Calculated properties

With HSE06 on r2SCAN geometries, we obtain for a Ga atom (bonded to 4 O; 3.76 Å from the defect) at an O vacancy (charge 0; the missing O was bonded to 2 Ga and 1 Zn; nearest metals Ga at 1.5 Å, Ga at 1.6 Å, Zn at 2.7 Å, Ga at 3.0 Å and Ga at 3.5 Å) in amorphous In-Ga-Zn-O (In:Ga:Zn = 1:4:1) (remark: such values missed their lab check; a learned potential made the glass) a quadrupole coupling C_Q of ⁷¹Ga of 21.1 MHz.